We ran LAK on Pb3ZrTiSnO9 (Pm) (remark: doubtful: it includes the strain energy of another functional's geometry) and found that its excess enthalpy over a mechanical mixture of Pm Pb3ZrTi2O9 and Pm Pb3ZrSn2O9 is 0.568 meV atom⁻¹.